Calculated properties

SCAN gives hcp Mn a DOS within ~0.2 eV of E<sub>F</sub> of 1.249 states/eV per atom and a mean Fermi speed of 3.273 10⁵ m/s.
SevenNet-l3i5 (machine-learned potential) gives fluorite CaF<sub>2</sub> a min. optical phonon freq. at Γ (imag. as negative) of 216.3 cm-1.
BLYP gives SrCu<sub>2</sub>Te<sub>2</sub> in I4/mmm (-1.2% [100] uniaxial strain) an average volume per atom of 26.4 Å3/atom.
PET-OMAD-S+D3(BJ) (machine-learned potential) predicts that HfPt<sub>3</sub>S<sub>3</sub>Se<sub>5</sub> in Pm (remark: doubtful: it relaxed to a cell whose proportions differ from the given one's by over 8%) has a modulus of rigidity (Hill average) of 26.85 GPa, a VRH Young's modulus of 70.23 GPa and a Poisson's ratio (Voigt–Reuss–Hill average) of 0.308.
OFR2 gives Cs4Mg2Pb2As3P in Fmm2 (remark: doubtful: it includes the strain energy of another functional's geometry) an enthalpy of formation of -0.45 eV/atom.
HSE06 gives CaMnF<sub>6</sub> in R-3 (-1.5% [0001] uniaxial strain) a net spin moment of 0.38 μB per atom.
r2SCAN gives Ga<sub>2</sub>S<sub>2</sub>Te in I4<sub>1</sub>md (-3% [100] uniaxial strain) a min. optical phonon freq. at Γ (imag. as negative) of 54.83 cm-1, an average electronic part of the relative permittivity of 5.932 and an orientationally averaged refractive index in the long-wavelength limit of 2.436.
LAK gives AlBiO4 in Cmmm an enthalpy of formation of -1.86 eV/atom.
HSE06 gives Ba<sub>2</sub>ZrNbO<sub>6</sub> in Fm-3m (pressurized to 2 GPa) a DOS within ~0.2 eV of E<sub>F</sub> of 0.191 states/eV per atom.
WC gives TiIr<sub>7</sub> in Fm-3m a DOS within ~0.2 eV of E<sub>F</sub> of 0.629 states/eV per atom.
AM05 predicts that Hf<sub>3</sub>Rh<sub>6</sub>Zn<sub>2</sub>Ga in Immm has a DOS within ~0.4 eV of E<sub>F</sub> of 0.466 states/eV per atom.
HSE06+BSE predicts that Mg<sub>2</sub>CdO<sub>3</sub> in P-3m1 has an index of refraction n at a wavelength of 589 nm accounting for electron-hole attraction of 2.043.
SOGGA gives Ba2AlNbO6 in Fm-3m a min. optical phonon freq. at Γ (imag. as negative) of 134.5 cm-1, an average electronic part of the relative permittivity of 4.989, an orientationally averaged refractive index in the long-wavelength limit of 2.234 and a birefringence (n<sub>e</sub> − n<sub>o</sub>) of 0.000.
r2SCAN gives Zn2OS in I-42d (-3.6% biaxial strain in the (100) plane, other dimensions held) an average in-plane stress (tensile positive) of -9.720 GPa.
r2SCAN gives Ag<sub>2</sub>CdGeTe<sub>3</sub>Se in Cm an ω<sub>max</sub>(Γ) of the simulation cell of 239.0 cm-1 and a ΔH<sub>mix</sub> relative to Ag<sub>2</sub>CdGeTe<sub>4</sub> (I-42m) and Ag<sub>2</sub>CdGeSe<sub>4</sub> (I-42m) of 6.299 meV/atom.
PBEsol+DMFT predicts that TaIrRhZn in I-4m2 has a largest persistent d-electron local moment in the paramagnet of 0.000 μB, a largest instantaneous d-shell magnetic moment of 1.188 μB and an effective mass enhancement of 1.029.